compound, symmetry, case, theory, result
NaLiMnBr2Cl2, "Pm, monoclinic", -, DFT (r2SCAN), GH 12.64 GPa; modulus of elasticity (Hill average) 31.59 GPa; maximum spin magnetic moment on a single atom 4.581 μB; ΔH_mix relative to Li2MnBr2Cl2 (Pmm2) and Na2MnBr2Cl2 (Pmm2) -1.322 meV atom⁻¹; isotropic Poisson ratio (VRH) 0.250; aggregate compressional wave velocity VP 3.484 km/s
HfNi8 (100) surface, "I4/mmm, tetragonal", film thickness 7.6 Å, DFT-PBEsol, magnetic moment 0.33 Bohr magnetons per atom
Na2ScO6I (11-20) surface, "R-3, rhombohedral", film thickness 11.0 Å, DFT-PBEsol, surface energy 1.37 J m-2
SrCdAsI, "R-3m, rhombohedral", "two-dimensional structure, 1-layer slab", HSE12, average electron effective mass 0.11 m_0